Computed values

Crystal; Space group; Case; Method; Calculated energy gap [eV]; experimental value
Sc2YAl2N5; C2/m; -; DFT (PBE); 0.65; -
Sr2TiNbSe6; P4/mmm; -; DFT (r2SCAN); 0.00; -
Ge4 Si7 Sn3; Cm, no. 8; +2.4% biaxial strain in the (010) plane; optB88-vdW; 0.00; -
ordered Si0.5Ge0.5; P-3m1, no. 164; -; B3LYP; 1.67; Si0.5Ge0.5 (alloy, amorphous): optical gap = 1.45 eV (film, hydrogenated a-Si,Ge:H, about 50 at.% Ge, glow discharge, Tauc plot)